Computed values

| compound | case | functional | remark | result |
|---|---|---|---|---|
| otherwise H-covered Si0.25Ge0.75(001)-2×1, strained to the lattice of Si (−3.0%) | reaction Ge2H6(g) → GeH3* + GeH3* (dissociative adsorption) at the two atoms of one dimer (bare Si and bare Si), 2.36 nm² cell | transition-state theory on rev-vdW-DF2//r2SCAN+rVV10 | r2SCAN+rVV10 missed its lab check on barriers; a lower path may exist; one random arrangement of the alloy | log10(rate/s⁻¹) per free site from the gas at 1 Torr, 300 °C -0.5; log10(rate/s⁻¹) per free site from the gas at 1 Torr, 400 °C -0.2; log10(rate/s⁻¹) per free site from the gas at 1 Torr, 500 °C 0.0; base-10 logarithm of the rate constant (s⁻¹) at 300 °C, with the adsorbed state as the initial state 6.7; base-10 logarithm of the rate constant (s⁻¹) at 400 °C, with the adsorbed state as the initial state 7.5; base-10 logarithm of the rate constant (s⁻¹) at 500 °C, with the adsorbed state as the initial state 8.1 |
| bare β-Si3N4(0001) | etch step CF4(g) → CF2 (on 1 N) + 2 F (each on 1 Si), with the surface's Si-N formed (CF4 breaking its C-F bond), 1.50 nm² cell | transition-state theory on HSE06-D3(BJ)//r2SCAN+rVV10 | not checked against measurements; the surface is metastable, as it has a lower form | log10(rate/s⁻¹) per free site, from the gas at 1 Torr and 25 °C -9.3; log10(rate/s⁻¹) per free site, from the gas at 1 Torr and 250 °C -4.1; log10(rate/s⁻¹) per free site, from the gas at 1 Torr and 600 °C -1.1; base-10 logarithm of the forward rate constant in s⁻¹ at 25 °C, with the adsorbed state as the initial state -2.2; base-10 logarithm of the forward rate constant in s⁻¹ at 250 °C, with the adsorbed state as the initial state 4.5; base-10 logarithm of the forward rate constant in s⁻¹ at 600 °C, with the adsorbed state as the initial state 8.2 |
| clean Ge(111)-2×2 with adatoms | reaction SiHCl3(g) → SiCl3* + H* (dissociative adsorption; SiCl3 goes to the Ge rest atom and H to the Ge adatom) at an adatom and the nearest rest atom (bare Ge and bare Ge), 1.66 nm² cell | transition-state theory on rev-vdW-DF2//r2SCAN+rVV10 | r2SCAN+rVV10 missed its lab check on barriers | log10(rate/s⁻¹) per free site from the gas at 1 Torr, 300 °C -1.4; log10(rate/s⁻¹) per free site from the gas at 1 Torr, 400 °C -1.0; log10(rate/s⁻¹) per free site from the gas at 1 Torr, 500 °C -0.7; base-10 logarithm of the rate constant (s⁻¹) at 300 °C, with the adsorbed state as the initial state 6.6; base-10 logarithm of the rate constant (s⁻¹) at 400 °C, with the adsorbed state as the initial state 7.3; base-10 logarithm of the rate constant (s⁻¹) at 500 °C, with the adsorbed state as the initial state 7.9 |
| amorphous SiO2 slab carrying 4.1 F atoms per nm² of surface | etch step (*O)2SiF2 + HF(g) → (*O)SiF3 + *OH (HF breaking the Si-O back bond; once the site has reacted with 1 HF), cleavage of the 1.60 Å bond of the Si initially coordinated by F at 1.56 and 1.57 Å and O at 1.60 and 1.60 Å, cell area 1.45 nm² | transition-state theory on HSE06-D3(BJ)//r2SCAN+rVV10 | r2SCAN+rVV10 missed its lab check on barriers; one patch of a glass that a learned potential made; one site of one small amorphous model; the surface is metastable, as it has a lower form | log10(r/s⁻¹) for barrier crossing per vacant site from the gas at 1 Torr and 25 °C -12.5; log10(r/s⁻¹) for barrier crossing per vacant site from the gas at 1 Torr and 250 °C -6.3; log10(r/s⁻¹) for barrier crossing per vacant site from the gas at 1 Torr and 600 °C -2.9; log10 of the forward rate constant (s⁻¹) at 25 °C, starting from the adsorbed reactant -6.9; log10 of the forward rate constant (s⁻¹) at 250 °C, starting from the adsorbed reactant 1.1; log10 of the forward rate constant (s⁻¹) at 600 °C, starting from the adsorbed reactant 5.4 |